crystal	symmetry	case	theory	result
Ba2UCrO6	Fm-3m	-	PBEsol+SOC	largest spin moment on one atom 2.622 μB; largest orbital moment on one atom, in size 0.741 μB
MnPdPtO6	No. 149	-	r²SCAN	largest spin moment on one atom 2.921 μB
VSe2 (vanadium diselenide)	No. 186	-	r2SCAN+D3(BJ)	largest spin moment on one atom 1.083 μB
TiP	I41md	-	HSE	largest spin moment on one atom 0.634 μB
murdochite-type Mg6MnO8	-	-	vdW-DF-C09	largest spin moment on one atom 2.731 μB
Tl2LiTiCl6	No. 164	-	HSE	largest spin moment on one atom 0.862 μB
NpOSe	No. 129	-	TASK	largest spin moment on one atom 3.366 μB
Ag6NiO4	P63mc	-	r²SCAN	largest spin moment on one atom 1.770 μB
VTl2F4	No. 139	-3% biaxial strain in the (110) plane	r²SCAN	largest spin moment on one atom 2.650 μB; energy relative to the unstrained cell 7.727 meV/atom; mean in-plane stress, positive in tension -2.354 GPa
CaCr2S4	No. 10	spins 120° spiral	GGA-PBEsol	largest spin moment on one atom 2.869 μB; energy relative to the parallel start -2.207 meV per Cr atom
Li3UO4	No. 139	-	r²SCAN	largest spin moment on one atom 1.088 μB
LiVBr4	No. 10	spins 120° spiral	DFT-LDA	largest spin moment on one atom 1.678 μB; energy relative to the parallel start 18.76 meV per V atom